Computed values

Ti3ZnAl [Cmcm], (110) surface, 7.6 Å film
functional: HSE12
calculated electronic band gap: 0.0 eV

Ba2TiSe4, (100) film, about 7 Å thick (on the ordered crystal's own axes)
functional: r2SCAN
remark: doubtful: the gap is so narrow that the bands may be crossed or inverted
calculated electronic band gap: 0.1 eV

In6As5P [P31m]
functional: LDA
calculated electronic band gap: 0.0 eV

Ru4PdSi5 (110) surface [P4/mmm], 8.3 Å film
functional: r2SCAN+SOC
calculated electronic band gap: 0.0 eV

MnSbTe [P3m1], sheet, 1 layer
functional: r2SCAN+rVV10
calculated electronic band gap: 0.0 eV

Y2CI2 [R-3m], 2D form, 1 layer
functional: HSEsol
calculated electronic band gap: 1.1 eV

Co2PdAl3 [P4/mmm]
functional: r2SCAN
calculated electronic band gap: 0.0 eV

Sc3NiZn2 [Cmmm]
functional: HSE06
calculated electronic band gap: 0.0 eV

Sr4Sb2N, slab cut parallel to the (100) plane, about 10 Å thick (on the ordered crystal's own axes), with P for the outermost Sb
functional: HSE06
calculated electronic band gap: 0.0 eV

CoSn4 (001) surface [I41/acd], 11.5 Å film
functional: HSE06
calculated electronic band gap: 0.0 eV

Ti3IrRh2 (101) surface [P4/mmm], 8.4 Å film
functional: HSE06
calculated electronic band gap: 0.0 eV

CsTbS2 (11-20) surface [R-3m], 8.1 Å film
functional: HSE06
calculated electronic band gap: 3.1 eV

kesterite-type Cu2ZnSiS4
functional: SCAN
calculated electronic band gap: 2.0 eV
experiment: Cu2ZnSiS4 (α, orthorhombic): band gap = 3.04 eV

LaCu2SnSb (110) surface [P4/nmm], 8.8 Å film
functional: LDA
calculated electronic band gap: 0.0 eV

MgZnAg4Si2S8 [Amm2]
functional: LDA
calculated electronic band gap: 1.2 eV

Hf4Fe (100) surface [I4/m], 7.7 Å film
functional: HSE06
calculated electronic band gap: 0.0 eV

BaMg2Ag2Ga2 (11-20) surface [R-3m], 11.3 Å film
functional: HSE06
calculated electronic band gap: 0.0 eV

Co5NiAl6 [P2/m], (100) surface, 18.0 Å film
functional: r2SCAN+rVV10
calculated electronic band gap: 0.0 eV

Cs2PdH4 [I4/mmm]
functional: HISS
calculated electronic band gap: 4.1 eV

SrCaMg4O6 [C2]
functional: r2SCAN
calculated electronic band gap: 4.6 eV

Hf2ZrS4Se2 [C2], sheet, 1 layer
functional: r2SCAN+D3(BJ)
calculated electronic band gap: 1.3 eV

LaPdZnGe2 (100) surface [I-4m2], 4.2 Å film
functional: HSE06
calculated electronic band gap: 0.0 eV

TaW2MoN4 (11-20) surface [P-6m2], 4.3 Å film
functional: PBEsol
calculated electronic band gap: 0.0 eV

MoAlSb [I4mm]
functional: HSEsol
calculated electronic band gap: 0.0 eV

SrNiF6 [R-3m], (11-20) surface, 3.6 Å film
functional: HSE06
calculated electronic band gap: 4.4 eV

Zn3STe2 [Imm2]
functional: r2SCAN
calculated electronic band gap: 1.6 eV

Sc4CNS2 [P2/m]
functional: OFR2
calculated electronic band gap: 0.0 eV

BiF3 [Pnma], (100) surface, 9.8 Å film
functional: HSE06
calculated electronic band gap: 6.0 eV

HfTi5Te18 [P1]
functional: HSE06+D3(BJ)
calculated electronic band gap: 0.0 eV

Ti3ZnAl2 [P4/mmm]
functional: HSE06
calculated electronic band gap: 0.0 eV

La5Zn4Al (101) surface [P4/mmm], 10.9 Å film
functional: HSE06
calculated electronic band gap: 0.0 eV

AgAt (110) surface [F-43m], 7.0 Å film
functional: optB86b-vdW
calculated electronic band gap: 1.4 eV